formula  symmetry  functional  remark  E_form [eV per atom]
Hf2ZrSn2Se10  P-3m1  PET-OMAD-S (machine-learned potential)  doubtful: it includes the strain energy of another functional's geometry  -0.9
InBiS2  C2/m, no. 12  SevenNet-0 (machine-learned potential)  -  -0.4
HZn2PS5  P-1, no. 2  r2SCAN meta-GGA  -  -0.5
MgAg5  P-62m, no. 189  r2SCAN meta-GGA  -  -0.1
Sr4Te3  R-3m, no. 166  MACE-MPA-0+D3(BJ) (machine-learned potential)  -  -1.4
Ge2Sn2STe3  P4/mmm, no. 123  SCAN  doubtful: it includes the strain energy of another functional's geometry  -0.1
Ga7AsSb6  I-4m2, no. 119  rev-vdW-DF2  doubtful: it includes the strain energy of another functional's geometry  -0.1
HfPdCu  I4mm, no. 107  r²SCAN+D3(BJ)-ATM  -  -0.5
Ti6In2N  P-3m1, no. 164  r²SCAN+SOC  -  -0.7
V5WRu4  P4/mmm, no. 123  r²SCAN+rVV10  -  -0.3
Nb4Ir3Pt  P2/m, no. 10  DFT (PBEsol)  -  -0.6
BeCu2TiTe4  I-4, no. 82  DFT (PBEsol)  -  -0.2